RPBE//r²SCAN+rVV10 predicts that the etch step *Hf + *OH + HCl(g) → *Hf-Cl + H2O(g) (HCl turning OH into H2O) on aminated (001) surface of monoclinic HfO2, with 3.8 bridging NH2 and 3.8 bridging OH per nm² (simulation cell with a 1.06 nm² cross-section parallel to the surface) (remark: not checked against measurements; the surface is metastable, as it has a lower form) has an activation barrier (from the adsorbed state) of 0.29 eV and a transition-state energy (relative to the separated reactants) of 0.40 eV. DD-RSH-CAM gives Sb on Si's site in α-Si3N4 [P31c] (on the 6c site with 4 N neighbours at a mean 1.74 Å) (remark: a charge may not be stable; this method missed its lab check) a transition level above valence band (-1/-2) of 6.15 eV and a transition level below conduction band (-1/-2) of 1.10 eV. DD-RSH-CAM gives carbon replacing aluminum in MgAl2O4 spinel [Fd-3m] a distance from the C atom to its nearest neighbour, O (charge +1) of 1.26 Å, a displacement of the C atom from the lattice site (charge +1) of 1.10 Å, a distance from the C atom to its nearest neighbour, O (charge 0) of 1.35 Å, a displacement of the C atom from the lattice site (charge 0) of 0.76 Å, a distance from the C atom to its nearest neighbour, O (charge -1) of 1.27 Å and a displacement of the C atom from the lattice site (charge -1) of 1.48 Å. ωB97M-V//ωB97X-D3(BJ) predicts that the gas-phase dissociation ZnEt(NiPr2)⁺ → ZnEt⁺ + NiPr2 (remark: not checked against measurements) has a dissociation energy at 0 K of 3.04 eV. RPBE//rev-vdW-DF2 predicts that the bond scission of adsorbed CH3CO that gives CH2CO* and H* on cobalt (0001) (remark: not checked against measurements) has a reaction energy (each species adsorbed separately) of 0.35 eV. r²SCAN predicts that cubic intermetallic RuAl [Pm-3m] (sheared along [11-1] on (123), cell otherwise free to relax) (remark: run without spin, though a magnetic state lies lower at the highest stress) has a lowest phonon frequency (over a small supercell's wavevectors without the translations, negative if imaginary, at 14% shear strain) of 2.30 THz and a lowest phonon frequency (over a small supercell's wavevectors without the translations, negative if imaginary, at 17.5% shear strain) of 1.25 THz. HSE06 gives O-vacancy defect in an a-In-Ga-O film composition of In:Ga = 2:1 (atomic) (model 7 (180 atoms/cell), Fermi level at EC, reservoir ½O2) (remark: a learned potential made the glass; not checked against measurements; corrected for the glass's own relaxation) a lowest formation energy plus long-range migration barrier (charge +2) of 2.74 eV. transition-state theory on RPBE with r²SCAN+rVV10's prefactor predicts that isolated Ru_ad on Cu(110) (biaxial tension, ε = 1.5%) (remark: not checked against measurements; the adatom is metastable, as it's lower once it enters or rearranges the surface) has a rate per path of hopping in the second easiest direction (25 °C) of 1.1e-16 s⁻¹, a rate per path of hopping in the second easiest direction (100 °C) of 5.9e-11 s⁻¹, a rate per path of hopping in the second easiest direction (250 °C) of 0.00021 s⁻¹ and a rate per path of hopping in the second easiest direction (400 °C) of 0.87 s⁻¹. RPBE gives In solute at the Σ5(310)[001] STGB in bcc Mo (A = 0.78 nm² per solute) (remark: only its sign in r2SCAN was checked against measurements) a Rice-Wang change in the work of separation per solute atom (negative if embrittling) (solute at its most stable site on either fracture surface) of -2.11 eV. r²SCAN+rVV10 predicts that an initially bare wurtzite ZnO(10-10) slab with 6.0 adsorbed HBr per nm² (simulation cell with a 1.34 nm² cross-section parallel to the surface) (remark: a rebuilt layer, which a real surface needn't reach) has a mean Bader charge (added Br bonded to 1 Zn) of -0.57 e and a mean Br-Zn bond length (added Br bonded to 1 Zn) of 2.350 Å. HSE06 predicts that an O vacancy near the interface of SiO2 on Si3N4 (0.4 Å into the amorphous SiO2 from interface 1, at a site bonded to 2 Si, Fermi level at the VBM of amorphous Si3N4, against O2 molecules) (remark: one site in one model; not checked against measurements) has a formation energy (charge +1) of 5.69 eV and a formation energy (charge 0) of 5.23 eV. rev-vdW-DF2 predicts that C2H4 on β-Mo2N(001) with both Mo and N atoms in the terminating layer (remark: this method missed its lab check on binding energies) has a harmonic free energy of adsorption at 10 Pa (200 °C) of -0.38 eV, a harmonic free energy of adsorption at 10 Pa (300 °C) of -0.13 eV and a harmonic free energy of adsorption at 10 Pa (400 °C) of 0.12 eV. HSE06 predicts that technetium replacing gallium in β-Ga2O3 [C2/m] (lowest formation energy configuration for each q) (remark: not checked against measurements) has a relaxation volume (charge +2, Fermi level at the valence band top) of 3.3 Å³ and a relaxation volume (charge +2, Fermi level at the conduction band bottom) of 18.1 Å³. HSE06 (partly with r²SCAN force constants) + T-matrix and Boltzmann transport predicts that In on C's site in 4H-SiC [P63mc] (4H polytype, hexagonal (h) C site, charge +2, 3 unpaired electrons, no free-carrier scattering, 1e20 defects/cm³, 300 K, relaxation-time approximation) (remark: the same calculation in r2SCAN missed its lab check on dopants that give free carriers; the defect's scattering is probably a little low; leaves out scattering by the defect's spin or reorientation; from a small supercell, whose images affect the defect strongly) has a phonon frequency (below which 50% of the heat is carried) of 4.4 THz and a phonon mean free path (below which 50% of the heat is carried) of 220 nm. r²SCAN+rVV10 gives Hf0.5Zr0.5O2:Ba (3.12 cat%) in the monoclinic P21/c phase with compensating V_O on 1.56% of sites (film constrained in plane to the (001) net of the polar phase, biaxially strained by +3%, own lowest-energy orientation, alloy modeled by one Zr16Hf15BaO63 SQS) an effective coordination number of Ba of 5.7, a mean bond length of Ba of 2.543 Å, an effective coordination number of Hf of 6.5, a mean bond length of Hf of 2.127 Å, an effective coordination number of Zr of 6.5 and a mean bond length of Zr of 2.143 Å. HSE06 predicts that N on O's site in amorphous In-Ga-Zn oxide (In:Ga:Zn = 3:2:1) (at an O site originally bonded to Ga at 1.91 Å, In at 2.17 Å, In at 2.21 Å, Zn at 2.24 Å, Fermi level at the conduction band minimum, against ½N2 and ½O2) (remark: a learned potential made the glass; not checked against measurements, and a related check on crystals missed; one site in one model) has a formation energy (charge +1) of 5.73 eV and a formation energy (charge -1) of 3.81 eV. r²SCAN predicts that an O atom (bonded to 2 In and 1 Ga at 1.81 to 2.19 Å) in amorphous InGaZnO4 generated with a cooling rate of 3 K/ps (melt-quench model no. 2, without defects) (remark: such values missed their lab check; a learned potential made the glass) has a quadrupole coupling C_Q of ¹⁷O of 4.34 MHz and a field-gradient asymmetry η of 0.54. RPBE//rev-vdW-DF2 gives the reaction H2O* + O* → 2 OH* on Si-terminated MnP-type RhSi(011) (axes b < a < c) (remark: not checked against measurements) a reaction energy (each species adsorbed separately) of -2.07 eV. CCSD(T)//ωB97X-D3(BJ) predicts that the dissociative (e,2e) ionization of gas-phase ZrO(OH) to OH⁺ and neutral ZrO (remark: not checked against measurements; a ground state's spin is unsure) has a thermochemical threshold energy at 0 K of 18.04 eV. transition-state theory with Eckart tunneling on PBE0-D3(BJ)//ωB97X-D3(BJ) gives the gas-phase ligand exchange Ti(N(CH3)2)4 + Al(CH3)3 → Ti(N(CH3)2)3(CH3) + Al(N(CH3)2)(CH3)2 (remark: not checked against measurements; overstated, as the saddle lies below the reactants) a log10 of the rate constant in cm³ molecule⁻¹ s⁻¹ (100 °C, high-pressure limit) of -17.4, a log10 of the rate constant in cm³ molecule⁻¹ s⁻¹ (200 °C, high-pressure limit) of -17.1, a log10 of the rate constant in cm³ molecule⁻¹ s⁻¹ (300 °C, high-pressure limit) of -16.8 and a log10 of the rate constant in cm³ molecule⁻¹ s⁻¹ (400 °C, high-pressure limit) of -16.6. LAK + Landauer transport gives the (22-41)[1-100] symmetric tilt grain boundary in AlB2-type TiB2 (remark: the same calculation in r2SCAN missed its lab check on pure metals' clean boundaries) a specific resistance of 2.84 fΩ m², a mean electron reflection probability of 50.4 % and a Landauer conductance per area of 0.1778 ×10¹⁵ S/m². HSE06 on r²SCAN geometries predicts that Te_Si at the 30° Shockley partial in cubic Si [Fd-3m] (Burgers vector 1/6⟨112⟩, line along ⟨110⟩, glide plane (111), core structure: glide set, with its core atoms paired along the line, one defect per 15.4 Å of line) (remark: the same calculation in r2SCAN missed its lab check) has a binding energy to the dislocation (positive if they attract, Fermi level 0.16 eV above the valence band) of 0.27 eV and a binding energy to the dislocation (positive if they attract, Fermi level 1.11 eV above the valence band) of 1.01 eV. HSE06 predicts that polar o-Hf0.5Zr0.5O2 co-doped with cation-site Gd (3.12%) and anion-site F (1.56%) (zero external stress, random alloy modelled by one Zr16Hf15GdO63F SQS) (remark: not checked against measurements; 4f levels left out) has a computed band gap (counting any defect levels) of 5.72 eV. ωB97M-V//ωB97X-D3(BJ) predicts that the gas-phase oxidative-addition pathway from Ru(CO)4 + SiH2Cl2 to Ru(SiH2Cl)Cl(CO)4 has a Eckart tunneling factor at the highest transition state (100 °C) of 1, a Eckart tunneling factor at the highest transition state (200 °C) of 1, a Eckart tunneling factor at the highest transition state (300 °C) of 1 and a Eckart tunneling factor at the highest transition state (400 °C) of 1.